When 3R-Ta2CS2 in R-3m is calculated with r2SCAN+rVV10, the shortest Ta–C distance is 2.23 Å and the shortest Ta–S distance is 2.48 Å.

When inverse spinel nickel indium sulfide in Imma, No. 74 is calculated with r²SCAN, the shortest Ni–S distance is 2.43 Å and the shortest In–S distance is 2.49 Å.

When Na4SnO3 in Cc is calculated with r²SCAN, the shortest Sn–O distance is 2.02 Å and the shortest Na–O distance is 2.24 Å.

When SrV$_{6}$O$_{11}$ in Cmcm, No. 63 is calculated with r2SCAN+U, the shortest V–O distance is 1.75 Å and the shortest Sr–O distance is 2.71 Å.

We ran r2SCAN+rVV10 on Bi$_{2}$Ge$_{2}$Se$_{5}$ in P-3m1, No. 164 and found that its shortest Ge–Se distance is 2.81 Å and its shortest Bi–Se distance is 2.84 Å.

We ran r2SCAN+U on BaGd$_{2}$NiO$_{5}$ in Immm, No. 71 and found that its shortest Ni–O distance is 1.90 Å, its shortest Gd–O distance is 2.29 Å and its shortest Ba–O distance is 2.91 Å.

When Sr$_{6}$NiRu$_{2}$O$_{12}$ in C2/m, No. 12 is calculated with r2SCAN+U, the shortest Ru–O distance is 1.88 Å, the shortest Ni–O distance is 2.01 Å and the shortest Sr–O distance is 2.39 Å.

We ran r²SCAN on magnesium nitride (Mg$_{3}$N$_{2}$) in R-3c, No. 167 and found that its shortest Mg–N distance is 2.09 Å.